First-principles data

According to r²SCAN+rVV10, Tl₅Cd₂Cl₁₂ (C2/m, no. 12) has a net magnetic moment μ of 0.05 μ_B/atom.

At the r²SCAN+rVV10 level, Rb₃Ce₂ScSe₆ (C2/m, no. 12) shows a net magnetic moment μ of 0.00 μ_B/atom.